Calculated properties

With r2SCAN+rVV10, we obtain for a stack of two Zr2PS2 monolayers (remark: this method failed a lab check: work of separation) a work of separation of 0.324 J/m2.
Calculations on the Li2S(110)/cubic CdS(110) interface with r2SCAN+rVV10 yield a work of separation of 1.13 J/m2, a shortest interatomic distance across the interface of 2.45 angstrom and a dipole-induced potential shift at the interface of -0.974 eV.
Calculations on the LiBr(100)/SrTiO3(100) interface with r2SCAN+rVV10 yield a work of separation of 0.916 J/m2, a shortest interatomic distance across the interface of 2.01 angstrom and a dipole-induced potential shift at the interface of 3.23 eV.
With r2SCAN+rVV10, we obtain for the Ag(111)/YPO4(110) interface (remark: this method failed a lab check: work of separation) a work of separation of 0.584 J/m2.